| Compound | Space group | System | Functional | Computed band gap [eV] |
|---|---|---|---|---|
| orthorhombic FeCrH | Pmma, orthorhombic | biaxial ε∥ = +1.5%, (100) plane | GAM | 0.0 |
| C6H8Te4 | P1 | at 4 GPa | HSE06+D3(BJ) | 1.0 |
| triclinic C₈H₂₆Al₂N₄ | P-1, triclinic | (001) biaxial strain, ε∥ = +2%, ε⊥ = 0 | r²SCAN+D3(BJ) | 4.1 |
| As2SeOBr2 | Pm | - | HSE06+D3 | 2.1 |